Computed values

At the DFT-r2SCAN level, orthorhombic RhEr2B6 in Pbam shows a heat of formation of -0.74 eV atom⁻¹.
At the r²SCAN+rVV10 level, a (110)-oriented half-Heusler SnIrTa surface shows an E_surf of 2.57 J/m2.